Computed values

Task: estimate the PET-OMat-S (machine-learned potential) result for Sc3Ir2Co [Cmmm].
Answer: lowest optical phonon frequency at Γ (imaginary shown as negative) 96.33 cm^-1

Task: estimate the r2SCAN result for Sn3Ge3Se4Te2 [Cm] (remark: doubtful: the gap is so narrow that the bands may be crossed or inverted).
Answer: theoretical Eg 0.14 eV

Q: What does r2SCAN give for a (100) film of FePt8 (slab thickness ca. 8 Å, Miller indices {110} referred to the underlying cubic lattice)?
A: The D(E) averaged from about 0.2 eV below to about 0.2 eV above EF is 1.019 states/eV per atom, the spin polarization around the Fermi energy is -15.59 % and the largest local magnetic moment (spin contribution) is 3.482 μB.

Q: What does OFR2 give for LaYAgAl [F-43m, no. 216] (remark: doubtful: it includes the strain energy of another functional's geometry)?
A: The ΔEf is -0.32 eV/atom.